CrB-type TaB
functional: r2SCAN meta-GGA
density: 14.18 g/cm3
decomposition energy (negative if stable): -69 meV/atom
cohesive energy: 7.96 eV atom⁻¹
total density of states (TDOS) at EF: 0.20 per eV per atom
measured: density = 14.2 g/cm³ (orthorhombic, 298 K)